First-principles data

Bi16Ge2Si10O47(O2) (space group P1) by r2SCAN -> position of the hole polaron level relative to the valence band edge 3.10 eV, stabilisation energy of the self-trapped hole relative to the delocalised hole 1.43 eV
Ba2SiTe2S2 (space group P2_1/m) by r2SCAN+rVV10 -> position of the hole polaron level relative to the valence band edge 0.72 eV, stabilisation energy of the self-trapped hole relative to the delocalised hole 0.05 eV
Ca2Si3O8 (space group P-1) by r2SCAN -> position of the hole polaron level relative to the valence band edge 2.62 eV, stabilisation energy of the self-trapped hole relative to the delocalised hole 1.01 eV, depth of the self-trapped hole level on O 2.62 eV
Na3Zn4InF12 (space group Pm) by r2SCAN+rVV10 -> position of the hole polaron level relative to the valence band edge 2.65 eV, stabilisation energy of the self-trapped hole relative to the delocalised hole 1.17 eV
Ba3Ta2O8 (space group R-3m) by r2SCAN -> position of the hole polaron level relative to the valence band edge 2.97 eV, stabilisation energy of the self-trapped hole relative to the delocalised hole 0.92 eV
Li2MgO2 (space group P4_2/nmc) by r2SCAN -> position of the hole polaron level relative to the valence band edge 2.26 eV, stabilisation energy of the self-trapped hole relative to the delocalised hole 0.91 eV
strontium hexaaluminate (SrAl12O19) by r2SCAN -> position of the hole polaron level relative to the valence band edge 2.35 eV, stabilisation energy of the self-trapped hole relative to the delocalised hole 0.85 eV
CaSn3F12 (space group P1) by r2SCAN -> position of the hole polaron level relative to the valence band edge 2.93 eV, stabilisation energy of the self-trapped hole relative to the delocalised hole 1.45 eV
NaPaO3 (space group R-3) by r2SCAN -> position of the hole polaron level relative to the valence band edge 1.25 eV, stabilisation energy of the self-trapped hole relative to the delocalised hole 0.48 eV
Li2Mg22N7F25 (space group Pmm2) by r2SCAN+rVV10 -> position of the hole polaron level relative to the valence band edge 2.78 eV, stabilisation energy of the self-trapped hole relative to the delocalised hole 1.26 eV
MgAs2O6 (space group P-31m) by r2SCAN -> position of the hole polaron level relative to the valence band edge 2.04 eV, stabilisation energy of the self-trapped hole relative to the delocalised hole 0.81 eV, depth of the self-trapped hole level on O 2.04 eV
LiTeOF5 (space group P-1) by r2SCAN+rVV10 -> position of the hole polaron level relative to the valence band edge 2.90 eV, stabilisation energy of the self-trapped hole relative to the delocalised hole 1.32 eV
KB3SeO7 (space group P2_1/c) by r2SCAN -> position of the hole polaron level relative to the valence band edge 1.78 eV, stabilisation energy of the self-trapped hole relative to the delocalised hole 0.74 eV
Ba3Mo2O9 (space group R-3c) by r2SCAN -> position of the hole polaron level relative to the valence band edge 2.12 eV, stabilisation energy of the self-trapped hole relative to the delocalised hole 0.80 eV
K4CuCl5 (space group P2_1/m) by r2SCAN -> position of the hole polaron level relative to the valence band edge 1.69 eV, stabilisation energy of the self-trapped hole relative to the delocalised hole 0.86 eV
Al2TeO6 (space group P-31m) by r2SCAN -> position of the hole polaron level relative to the valence band edge 1.66 eV, stabilisation energy of the self-trapped hole relative to the delocalised hole 0.58 eV
K5LiIn2NHS5 (space group P-1) by r2SCAN+rVV10 -> position of the hole polaron level relative to the valence band edge 1.63 eV, stabilisation energy of the self-trapped hole relative to the delocalised hole 0.74 eV
gamma-Ca2GeO4 by r2SCAN -> position of the hole polaron level relative to the valence band edge 2.01 eV, stabilisation energy of the self-trapped hole relative to the delocalised hole 0.77 eV
Ag2MgO4 (space group I4_1/a) by r2SCAN -> position of the hole polaron level relative to the valence band edge 0.85 eV, stabilisation energy of the self-trapped hole relative to the delocalised hole 0.42 eV
Be8BCl3F16 (space group Imm2) by r2SCAN -> position of the hole polaron level relative to the valence band edge 1.82 eV, stabilisation energy of the self-trapped hole relative to the delocalised hole 0.67 eV
CsRbC2O4 (space group P2_1/c) by r2SCAN+rVV10 -> position of the hole polaron level relative to the valence band edge 3.00 eV, stabilisation energy of the self-trapped hole relative to the delocalised hole 1.27 eV
Na3Li8CuAl12O24 (space group P1) by r2SCAN -> position of the hole polaron level relative to the valence band edge 1.74 eV, stabilisation energy of the self-trapped hole relative to the delocalised hole 0.81 eV
Ca16Hf15TeO48 (space group P1) by r2SCAN -> position of the hole polaron level relative to the valence band edge 2.04 eV, stabilisation energy of the self-trapped hole relative to the delocalised hole 0.90 eV
Sc3O4F (space group Cc) by r2SCAN -> position of the hole polaron level relative to the valence band edge 2.10 eV, stabilisation energy of the self-trapped hole relative to the delocalised hole 0.72 eV